formula  system  theory  remark  pK_a at 25 °C
reaction [La(H₂PO₄)(H₂O)₈]²⁺ ⇌ [La(HPO₄)(H₂O)₇]⁺ + H₂O + H⁺ in aqueous solution  ligand, in any protonation state: phosphate  PBE0-D3(BJ)/SMD//B3LYP-D4 with 12 explicit outer waters  the same calculation in ωB97M-V/SMD missed its lab check; the method's mean absolute error on like measurements is 2.2 log units  1.2